Computed values

1. interstitial H near the interface of pseudomorphic Si0.5Ge0.5 on Si(001), 1.4 Å into the Si0.5Ge0.5 from interface 1, bonded to 1 Ge + 1 Si at charge +1, bonded to 1 Si at charge -1: HSE06 (remark: one site in one model; one charge is only metastable; this method missed its lab check) transition level above valence band of Si0.5Ge0.5 (0/-1) -0.06 eV, transition level below conduction band of Si0.5Ge0.5 (0/-1) 0.79 eV, transition level above valence band of Si (0/-1) 0.45 eV, transition level below conduction band of Si (0/-1) 0.67 eV
2. interstitial H near the interface of SiO2 on Si0.5Ge0.5(001) strained to Si, 0.4 Å into the amorphous SiO2 from interface 1, bonded to 1 Si at charge +1, bonded to 1 Si at charge -1: HISS (remark: one site in one model; includes a wider rearrangement of the stack; the same calculation in HSE06 missed its lab check) transition level above valence band of Si0.5Ge0.5 (+1/-1) 0.78 eV